First-principles data

- Ru(0001) with its terrace covered by 6.0 Cl per nm², etch step *RuCl3 + *Cl → RuCl4(g) (the Ru is an adatom, and takes Cl from the terrace), 1.01 nm² cell: r2SCAN+rVV10 (remark: not checked against measurements; a structure isn't fully relaxed; the open-shell product is less sure) effective barrier including desorption, defined as the largest rise from any state to a later state 5.00 eV
- ZnF2(110), ligand transfer F* + AlCl(CH3)2 → Cl* + AlF(CH3)2, which hands Cl to a top Zn atom (originally bonded to 5 F), 1.65 nm² cell: HSE06-D3(BJ)//r2SCAN+rVV10 (remark: r2SCAN+rVV10 missed its lab check on barriers; a higher saddle may lie on the way; a lower path may exist; the product has a lower form) effective barrier including desorption, defined as the largest rise from any state to a later state 2.11 eV
- Mo(110) with 0.9 F per nm² on its terrace, etch step *MoF + *F → MoF2(g) (the Mo is an adatom, and takes F from the terrace), 1.12 nm² cell: r2SCAN+rVV10 (remark: not checked against measurements; a higher saddle may lie on the way; the open-shell product is less sure) effective barrier including desorption, defined as the largest rise from any state to a later state 4.93 eV
- 5-fold site on the GaF3(01-12) surface, ligand transfer F* + SiHCl(CH3)2 → Cl* + SiHF(CH3)2, which hands Cl to a top Ga atom (originally bonded to 5 F), 2.01 nm² cell: rev-vdW-DF2//r2SCAN+rVV10 (remark: r2SCAN+rVV10 missed its lab check on barriers; the ligand ends on another atom) effective barrier including desorption, defined as the largest rise from any state to a later state 0.54 eV
- Cl-covered Si(001)-2×1, with one P atom just under the site, reaction GeH4(g) + Cl* → H* + GeH3Cl(g) (exchange with a surface group; the two bonds swap partners) at a surface Si atom, 2.36 nm² cell: RPBE//r2SCAN+rVV10 (remark: not checked against measurements; a lower path may exist; includes a rearrangement after desorption) energetic span of the reaction path, desorption included (largest rise from any state to a later one) 1.96 eV
- O migration at Cu(110) (toward the bulk), 1.8 O atoms/nm², from its most stable site up to 2.15 Å deep to that 2.15 to 4.3 Å deep: BEEF-vdW on rescaled rev-vdW-DF2 geometries overall energy barrier without zero-point correction 0.61 eV
- Cl/Si(001)-(2×1), reaction AsH3(g) + Cl* → AsH2* + HCl(g) (exchange with a surface group; the two bonds swap partners) at a surface Ge atom next to Ge, 2.36 nm² cell: ωB97M-V//r2SCAN+rVV10 with a CCSD(T) cluster correction (remark: not checked against measurements; includes a rearrangement after desorption) energetic span of the reaction path, desorption included (largest rise from any state to a later one) 0.86 eV
- H migration at Rh(111) (toward the bulk), the most weakly bound atom of an adsorbed layer of 10.6 H atoms/nm² (6 per cell), with the others left on the surface, from its most stable site up to 2.15 Å deep to that 2.15 to 4.3 Å deep: r2SCAN+rVV10 on rescaled rev-vdW-DF2 geometries (remark: not checked against measurements; the slab may have a lower magnetic state) overall energy barrier without zero-point correction 0.53 eV
- H in-diffusion at Al/Ni-terminated NiAl(110), 1.4 H atoms/nm², from its most stable site up to 2.15 Å deep to that 2.15 to 4.3 Å deep: r2SCAN+rVV10 on rescaled rev-vdW-DF2 geometries (remark: not checked against measurements) overall energy barrier without zero-point correction 0.64 eV
- N migration at Ir(111) (toward the bulk), the most weakly bound atom of an adsorbed layer of 10.3 N atoms/nm² (6 per cell), with the others left on the surface, from its most stable site on the surface to that up to 2.15 Å deep: rev-vdW-DF2 (remark: not checked against measurements; metastable, as a structure with two adatoms bonded lies lower) overall energy barrier without zero-point correction 2.69 eV, ZPE correction to Ea 0 eV, prefactor of the rate constant at 300 °C 6.1e+12 s⁻¹
- β-Si3N4(0001) terminated with 6.0 NH2 and 6.0 NH groups per nm², reaction N-H* + MgCp2 → N-Mg(C5H5)* + CpH (first ligand exchange), 1.50 nm² cell: rev-vdW-DF2//r2SCAN+rVV10 (remark: r2SCAN+rVV10 missed its lab check on barriers; a higher saddle may lie on the way; includes a rearrangement after desorption) energetic span of the reaction path, desorption included (largest rise from any state to a later one) 1.27 eV
- outdiffusion of atomic oxygen at the aluminum/scandium-terminated Al3Sc(111) surface, the most weakly bound atom of an adsorbed layer of 4.6 O atoms/nm² (4 per cell), with the others left on the surface, from its most stable site 2.15 to 4.3 Å deep to that up to 2.15 Å deep: RPBE on rescaled rev-vdW-DF2 geometries (remark: not checked against measurements; a lower route may have been missed) overall energy barrier without zero-point correction 0.33 eV
- Au(111) with its terrace covered by 0.9 Cl per nm², etch step *AuCl + *Cl → AuCl2(g) (the Au is an adatom, and takes Cl from the terrace), 1.16 nm² cell: rev-vdW-DF2//r2SCAN+rVV10 (remark: not checked against measurements; its electronic state is in doubt; the open-shell product is less sure; the saddle may be that of another motion) effective barrier including desorption, defined as the largest rise from any state to a later state 2.47 eV
- fluorinated monoclinic HfO2(-111), with 18.3 F per nm², ligand transfer F* + SiHCl(CH3)2 → Cl* + SiHF(CH3)2, which hands Cl to a top Hf atom (originally bonded to 5 F and 3 O), 1.31 nm² cell: ωB97M-V//r2SCAN+rVV10 (remark: r2SCAN+rVV10 missed its lab check on barriers; a lower path may exist; includes a rearrangement after desorption; the starting site has a lower form; the surface is metastable, as it has a lower form) effective barrier including desorption, defined as the largest rise from any state to a later state 1.62 eV
- amorphous Ta2O5 surface bearing 4.7 OH groups per nm², reaction O-H* + Ti(NMe2)4 → O-Ti(NMe2)3* + HNMe2 (first ligand exchange), 1.27 nm² cell: rev-vdW-DF2//r2SCAN+rVV10 (remark: r2SCAN+rVV10 missed its lab check on barriers; no saddle was found; one patch of a glass that a learned potential made; the barrier from the intact adsorbed state is unknown) energetic span of the reaction path, desorption included (largest rise from any state to a later one) 0.38 eV
- outward hopping of S at the Al termination of RuAl(100), 1.4 S atoms/nm², from its most stable site up to 2.15 Å deep to that on the surface: RPBE on rescaled rev-vdW-DF2 geometries (remark: not checked against measurements; a host atom moved far off its site; metastable, as a structure with a displaced host atom lies over 1 eV lower; the saddle leads to a state with a displaced host atom) overall energy barrier without zero-point correction 0.60 eV